Computed values

Ba2CuGa7 (space group P4mm) by r2SCAN+SOC (remark: doubtful) → density of states within about 0.4 eV of the Fermi level 0.331 states/eV per atom
NNb3 (space group No. 62) by BEEF-vdW → density of states within about 0.4 eV of the Fermi level 0.541 states/eV per atom
BaMn3O6 (space group No. 12), C replacing O (C_O) (site 6 of 7), site fraction 1/24 by HSE12s (remark: not the ground state; doubtful: the cell isn't fully relaxed) → density of states within about 0.4 eV of the Fermi level 0.002 states/eV per atom, net spin moment of the cell 42 μB, largest spin moment on one atom 3.535 μB
NiAs-type titanium(II) sulfide, Sc replacing Ti (Sc_Ti), site fraction 1/18 by DFT-r2SCAN → density of states within about 0.4 eV of the Fermi level 0.630 states/eV per atom
Hf2IrNi3Si4 (space group No. 115), Al replacing Ni (Al_Ni) (8-fold site), site fraction 1/12 by optB88-vdW → density of states within about 0.4 eV of the Fermi level 0.368 states/eV per atom
Al2CNNb4 (space group No. 164), Bi replacing Nb (Bi_Nb) (next to 3 C), site fraction 1/16 by DFT-r2SCAN → density of states within about 0.4 eV of the Fermi level 0.394 states/eV per atom
Cr3Si-type PtV3 by DFT-r2SCAN → density of states within about 0.4 eV of the Fermi level 1.151 states/eV per atom, shear modulus (Hill average) 109.7 GPa, Young's modulus (Hill average) 284.9 GPa, elastic constant C11 433.3 GPa, elastic constant C12 137.5 GPa, elastic constant C44 89.61 GPa
LiCa2RuO6 (space group P21/c), neutral Li vacancy, 40-atom cell by DFT-HSE06 → density of states within about 0.4 eV of the Fermi level 0.091 states/eV per atom, spin polarisation near the Fermi level 90.07 %, net spin moment of the cell 3 μB, largest spin moment on one atom 0.549 μB
C5MoNbW3 (space group No. 156), neutral C vacancy defect (Vac_C) (site 3 of 5), calculated in a cell of 40 atoms by HSE12s → density of states within about 0.4 eV of the Fermi level 0.231 states/eV per atom
GaIn2Sb3Te9 (space group No. 8) by DFT (LDA) → density of states within about 0.4 eV of the Fermi level 0.239 states/eV per atom
C2GaV3 (space group No. 194), neutral vanadium vacancy defect (Va_V) (6-fold site), calculated in a cell of 48 atoms by DFT-PBEsol → density of states within about 0.4 eV of the Fermi level 0.519 states/eV per atom
AgAuPdSn2 (space group No. 156) by DFT-HSE06 → density of states within about 0.4 eV of the Fermi level 0.271 states/eV per atom
AgPd2Sn (space group No. 123) by DFT-r2SCAN (remark: doubtful: it relaxed to a cell whose proportions differ from the given one's by over 8%) → density of states within about 0.4 eV of the Fermi level 0.426 states/eV per atom
EuNiSi2 (space group No. 63), Sr replacing Eu (Sr_Eu), site fraction 1/8 by DFT-r2SCAN (remark: not the ground state) → density of states within about 0.4 eV of the Fermi level 1.367 states/eV per atom, spin polarisation near the Fermi level 70.51 %, net spin moment of the cell 47.35 μB, largest spin moment on one atom 6.687 μB
MoS3SeTa (space group No. 164), neutral S vacancy defect (Vac_S) (site 1 of 3), calculated in a cell of 36 atoms by HISS → density of states within about 0.4 eV of the Fermi level 0.293 states/eV per atom
TiPt3Te8 (space group P-3m1), neutral Ti-on-Pt antisite (site 1 of 2), 36-atom cell by rVV10 → density of states within about 0.4 eV of the Fermi level 0.611 states/eV per atom
ordered HfAs0.5P0.5 (space group No. 160), Sc replacing Hf (Sc_Hf) (site 2 of 2), site fraction 1/26 by DFT-HSE06 → density of states within about 0.4 eV of the Fermi level 0.158 states/eV per atom
Cu6Ni5Rh (space group No. 10) by rMS-RPBEl → density of states within about 0.4 eV of the Fermi level 1.200 states/eV per atom, spin polarisation near the Fermi level -37.37 %, largest spin moment on one atom 0.552 μB
AgSe4Te (space group No. 13) by DFT-HSE06 → density of states within about 0.4 eV of the Fermi level 0.335 states/eV per atom
TaWMo3 (space group I4mm), Nb substituting for W, 1 in 5 by DFT-PBEsol → density of states within about 0.4 eV of the Fermi level 0.443 states/eV per atom
ClCs2I5Nb (space group No. 107), neutral I vacancy defect (Vac_I) (site 2 of 2), calculated in a cell of 36 atoms by DFT-HSE06 → density of states within about 0.4 eV of the Fermi level 0.325 states/eV per atom
PtSr2Zn7 (space group No. 115) by TASK → density of states within about 0.4 eV of the Fermi level 0.399 states/eV per atom
GaNTi2 MAX phase, Sn replacing Ga (Sn_Ga), site fraction 1/8 by DFT-HSE06 → density of states within about 0.4 eV of the Fermi level 0.318 states/eV per atom
ordered PtS0.25Se1.25Te0.5 (space group No. 156), Cl replacing Se (Cl_Se) (site 1 of 5), site fraction 1/15 by DFT-HSE06 → density of states within about 0.4 eV of the Fermi level 0.240 states/eV per atom
AlNb2Sb3 (space group No. 115), neutral Al-on-Sb antisite defect (Al_Sb) (8-fold site), calculated in a cell of 24 atoms by DFT (LDA) → density of states within about 0.4 eV of the Fermi level 0.371 states/eV per atom
Ti2TaMoSi4 (space group Pmm2) by WC → density of states within about 0.4 eV of the Fermi level 0.542 states/eV per atom
GaNTa3 (space group No. 63) by r2SCAN+SOC → density of states within about 0.4 eV of the Fermi level 0.379 states/eV per atom
Au3Ni (space group No. 12), Zn replacing Ni (Zn_Ni), site fraction 1/8 by optB88-vdW → density of states within about 0.4 eV of the Fermi level 0.640 states/eV per atom
Au3BiCa2 (space group No. 191), Mg replacing Ca (Mg_Ca) (next to 8 Au, 4 Bi and 2 Ca), Mg doping level: 25% by DFT (LDA) (remark: doubtful) → density of states within about 0.4 eV of the Fermi level 0.344 states/eV per atom
Ca4LaTe8Y3 (space group No. 166) by r2SCAN+SOC → density of states within about 0.4 eV of the Fermi level 0.437 states/eV per atom
Cu4Nb5Si4 (space group No. 87), Pd replacing Cu (Pd_Cu), site fraction 1/12 by WC → density of states within about 0.4 eV of the Fermi level 0.364 states/eV per atom
Ga3Pu2Zn (space group No. 166) by DFT (LDA) → density of states within about 0.4 eV of the Fermi level 1.696 states/eV per atom, spin polarisation near the Fermi level 74.03 %, largest spin moment on one atom 4.846 μB